DFT results

Compound & Case & Theory & Remark & Result \\
\hline
boron–xenon neutral-atom pair in isolation & ΔE = E_pair − ΣE_atom, lowest electronic state identified & scalar-relativistic CCSD(T) & not checked against measurements & E_int at R = 0.15 Å 8903.6 eV; E_int at R = 0.25 Å 3251.9 eV; E_int at R = 0.3 Å 2148.0 eV; E_int at R = 0.35 Å 1497.6 eV; E_int at R = 0.4 Å 1090.2 eV; E_int at R = 0.45 Å 815.5 eV \\
an isolated pair of neutral Se and Ta atoms & lowest electronic state found, relative to the separate atoms & scalar-relativistic Hartree-Fock & not checked against measurements & E_int at R = 0.8 Å 502.9 eV; E_int at R = 0.9 Å 311.4 eV \\
titanium–silver neutral-atom pair in isolation & ΔE = E_pair − ΣE_atom, lowest electronic state identified & scalar-relativistic LDA & not checked against measurements & E_int at R = 2 Å -0.948 eV; E_int at R = 2.2 Å -1.968 eV; E_int at R = 2.4 Å -2.319 eV \\
an isolated pair of neutral F and Os atoms & lowest electronic state found, relative to the separate atoms & scalar-relativistic Hartree-Fock & not checked against measurements & E_int at R = 0.5 Å 1003.3 eV; E_int at R = 0.6 Å 541.8 eV; E_int at R = 0.7 Å 299.6 eV \\
chromium–tungsten neutral-atom pair in isolation & ΔE = E_pair − ΣE_atom, lowest electronic state identified & scalar-relativistic Hartree-Fock & not checked against measurements & E_int at R = 0.3 Å 9829.5 eV; E_int at R = 0.35 Å 6544.7 eV; E_int at R = 0.4 Å 4446.8 eV; E_int at R = 0.45 Å 3095.2 eV; E_int at R = 0.5 Å 2213.2 eV; E_int at R = 0.6 Å 1200.9 eV \\
magnesium–osmium neutral-atom pair in isolation & ΔE = E_pair − ΣE_atom, lowest electronic state identified & scalar-relativistic PBE0 & not checked against measurements; lacks spin-orbit coupling, which matters here & E_int at R = 0.9 Å 168.1 eV; E_int at R = 1 Å 106.8 eV; E_int at R = 1.1 Å 68.07 eV; E_int at R = 1.2 Å 43.86 eV; E_int at R = 1.3 Å 28.90 eV; E_int at R = 1.4 Å 19.46 eV \\
chlorine–lanthanum neutral-atom pair in isolation & ΔE = E_pair − ΣE_atom, lowest electronic state identified & scalar-relativistic MP2 & not checked against measurements & E_int at R = 0.4 Å 3047.8 eV; E_int at R = 0.45 Å 2216.4 eV; E_int at R = 0.5 Å 1656.6 eV; E_int at R = 0.6 Å 950.6 eV; E_int at R = 0.7 Å 573.7 eV; E_int at R = 0.8 Å 372.1 eV \\
chromium–arsenic neutral-atom pair in isolation & ΔE = E_pair − ΣE_atom, lowest electronic state identified & scalar-relativistic CCSD(T) & not checked against measurements & E_int at R = 0.9 Å 168.2 eV; E_int at R = 1 Å 105.7 eV; E_int at R = 1.1 Å 67.07 eV; E_int at R = 1.2 Å 42.43 eV; E_int at R = 1.3 Å 26.81 eV; E_int at R = 1.5 Å 9.822 eV \\
vanadium–technetium neutral-atom pair in isolation & ΔE = E_pair − ΣE_atom, lowest electronic state identified & scalar-relativistic Hartree-Fock & not checked against measurements & E_int at R = 0.6 Å 941.5 eV; E_int at R = 0.7 Å 531.0 eV; E_int at R = 0.8 Å 296.9 eV; E_int at R = 0.9 Å 171.0 eV; E_int at R = 1 Å 101.4 eV; E_int at R = 1.1 Å 61.06 eV \\
free pair of neutral tantalum atoms & ΔE = E_pair − ΣE_atom, lowest electronic state identified & scalar-relativistic r2SCAN & not checked against measurements & E_int at R = 0.4 Å 10117.7 eV; E_int at R = 0.45 Å 7050.3 eV; E_int at R = 0.5 Å 4958.7 eV; E_int at R = 0.6 Å 2517.3 eV; E_int at R = 0.7 Å 1343.8 eV; E_int at R = 0.8 Å 753.7 eV \\
an isolated pair of neutral S and Rh atoms & lowest electronic state found, relative to the separate atoms & scalar-relativistic ωB97M-V & not checked against measurements & E_int at R = 2 Å -3.648 eV \\
an isolated pair of neutral Zr and Ba atoms & lowest electronic state found, relative to the separate atoms & scalar-relativistic CCSD(T) & not checked against measurements & E_int at R = 0.35 Å 8521.6 eV; E_int at R = 0.4 Å 5857.9 eV; E_int at R = 0.45 Å 4215.0 eV; E_int at R = 0.5 Å 3134.8 eV; E_int at R = 0.6 Å 1802.9 eV; E_int at R = 0.7 Å 1053.2 eV \\